DFT results

HSE06 hybrid DFT predicts that GeScGaTe$_4$ [No. 82] (remark: doubtful: the cell and its end members may not have kept one structure) has an E$_{mix}$ (ref. GeSc$_2$Te$_4$ and GeGa$_2$Te$_4$, both I$\bar{4}$) of 14.76 meV atom⁻¹.